DFT results

beta-beryllium oxide, silicon replacing beryllium, site fraction 1/16; TPSS (remark: doubtful: it includes the strain energy of another functional's geometry); ΔE_sub 5.9 eV
In2Ga2Al3Sb7 in Imm2, No. 44, boron replacing aluminum (site 1 of 2), site fraction 1/6; SevenNet-0+D3(BJ) (machine-learned potential); ΔE_sub 1.8 eV
Th3P4-type hafnium(IV) nitride, platinum replacing hafnium, site fraction 1/12; r2SCAN+rVV10; ΔE_sub 7.9 eV
Ti2VCN2 in I4mm, O substituting for C, 1 in 5; PBEsol; ΔE_sub -3.6 eV